DFT results

crystal, space group, case, theory, remark, substitution energy E_sub [eV]
Hf2 O8 Ti1 Zr1, P-42m, "Nb on the Ti site, substituted fraction x = 1/4", PBEsol, -, 2.29
YB6, Pm-3m, "In substituting for Y, 1 in 8", r²SCAN+SOC, -, 4.13
Sc2 Sr1 Te4, P21/m, "Ba on the Sr site, substituted fraction x = 1/4", HSE06, doubtful: it includes the strain energy of another functional's geometry, -0.22
RbAcIn2Br6, R3, "Mg substituting for In (site 1 of 2), 1 in 6", r2SCAN, -, -0.14
As5 B2 Ga2 In1, R3m, "Si on the B site (site 2 of 2), substituted fraction x = 1/8", r²SCAN+D4, doubtful, -0.50
Hf2TiCrN4, I-4m2, "Fe substituting for Cr, 1 in 4", r2SCAN, doubtful, 0.73
In1 Sc2 Se1, R-3m, "Ga on the In site, substituted fraction x = 1/7", r2SCAN, -, -0.06
La1 O1 P1 Ti1, P4/nmm, "Zr on the La site, substituted fraction x = 1/8", r²SCAN+SOC, -, 1.28
Sn1 Zr3, Pm-3m, "As on the Sn site, substituted fraction x = 1/8", MACE-MPA-0 (machine-learned potential), -, -0.11
Al4 Ca2 Ga3 Zn1, P-4m2, "Sn on the Ga site (4-fold site), substituted fraction x = 1/12", r2SCAN, -, 0.58
Ag6 O8 S1 Si1, I41/amd, "Zr on the Ag site (5-fold site), substituted fraction x = 1/12", PBEsol, -, -4.59
Ta2VO6, P42/mnm, "C substituting for O (site 1 of 2), 1 in 24", OFR2, not the ground state; doubtful: it includes the strain energy of another functional's geometry, 5.29